First-principles data

## Hf3CoPd2Al3 (P-62m)
DFT-r2SCAN results
enthalpy of formation: -0.66 eV per atom

## Sc6Mg3O (R-3m)
DFT-r2SCAN results
enthalpy of formation: -0.60 eV per atom

## Tl4Mn3InF12 (Im-3m)
r2SCAN+U results
enthalpy of formation: -2.46 eV per atom

## Ca2Ir (I4/mcm)
DFT-r2SCAN results
enthalpy of formation: -0.32 eV per atom